Computed values

| crystal | space group | observed | method | result |
|---|---|---|---|---|
| Fe₂O₃ (iron sesquioxide) | P3̄m1 | Fe2O3 (γ, maghemite, spinel, Fd-3m): saturation magnetisation = 0.503 T (298 K, approximate, bulk value) | r2SCAN+U | magnetisation μ_0M 0.79 T; lowest energy among non-FM spin configurations, referenced to FM -201 meV per magnetic atom |
| inverse spinel copper(II) ferrite | Imma | CuFe2O4 (tetragonal spinel, I41/amd): saturation magnetisation = 0.17 T | r2SCAN+U | magnetisation μ_0M 0.00 T |